- Si(100)-(2×1):F with one F per dimer atom, etch step (*Si)SnF3 + HF(g) → *SiH + SnF4(g) (HF breaking the last Sn-Si back bond; once the site has reacted with 2 F2; Sn in place of the reacting Si atom), 1.18 nm² surface cell: transition-state theory on rev-vdW-DF2//r2SCAN+rVV10 (remark: r2SCAN+rVV10 missed its lab check on barriers) log10(r/s⁻¹) for barrier crossing per vacant site from the gas at 1 Torr and 25 °C -20.6, log10(r/s⁻¹) for barrier crossing per vacant site from the gas at 1 Torr and 250 °C -10.6, log10(r/s⁻¹) for barrier crossing per vacant site from the gas at 1 Torr and 600 °C -5.2, log₁₀ of the surface reaction rate constant k (s⁻¹) from the adsorbed state at 25 °C -16.2, log₁₀ of the surface reaction rate constant k (s⁻¹) from the adsorbed state at 250 °C -4.0, log₁₀ of the surface reaction rate constant k (s⁻¹) from the adsorbed state at 600 °C 2.6
- α-Al2O3 (space group R-3c), carbon-hafnium pair (C_Al–Hf_Al), charge +2, C3 symmetry, local vibrational mode: the 2nd highest of 2, mostly of atoms other than the defect's C: PBEsol at r2SCAN's lattice (remark: its lab check passed, but had no case like this) ω_harm 1034 cm-1
- low-density non-crystalline InGaZnO4 (mass density 5.53 g/cm³), O atom (bonded to 2 In, 1 Ga and 1 Zn; 3.87 Å from the defect) at interstitial H (charge -1; as H on metal; nearest metals In at 1.9 Å, In at 2.0 Å, In at 3.6 Å, In at 3.7 Å and In at 3.7 Å): HSE06 on r2SCAN geometries (remark: such values missed their lab check; a learned potential made the glass; usually not the lowest form at this charge) C_Q(¹⁷O) -2.63 MHz
- (CH3)2NNH2* → N(CH3)2* + NH2* on Rh(111): non-spin-polarized r2SCAN+rVV10//rev-vdW-DF2 (remark: the same calculation in rev-vdW-DF2 missed its lab check; these minima needn't be the lowest) forward reaction barrier relative to the local minimum directly before the TS 0.485 eV, E_TS − E(local minimum just after the TS) 1.601 eV